First-principles data

## ordered Hf0.5Zr0.5MoN2 (C2)
revPBE results
remark: doubtful: it includes the strain energy of another functional's geometry
relative energy vs. the Pmm2 ordering with 46% heteroatomic pairs: -124.2 meV per atom

## YScIn2N4 (Pmmm), ordered Pmm2 structure with 62% unlike-atom pairs
PET-OMat-S (machine-learned potential) results
relative energy vs. the Pmm2 ordering with 46% heteroatomic pairs: 21.46 meV per atom